Computed values

We ran DD-PBE0 on HSE06 geometries on a W-on-Hf substitution next to a Si-on-Hf substitution (W_Hf–Si_Hf) in monoclinic HfO2 (P21/c) (charge -2, spin 1, about C1 symmetry, nucleus: O with 1 Si at 1.67 Å, 1 Hf at 2.15 Å and 1 W at 2.15 Å, 2.15 Å from the atom with the most spin) (remark: may be spin-contaminated) and found that its isotropic hyperfine interaction with the oxygen-17 nucleus is 27.0 MHz, its anisotropic part b of the ¹⁷O hyperfine interaction (A∥ = a_iso + 2b) is 5.65 MHz, its ¹⁷O quadrupolar coupling constant C_Q is -3.62 MHz and its net unpaired spin inside the atomic Voronoi polyhedron is 0.023 electrons.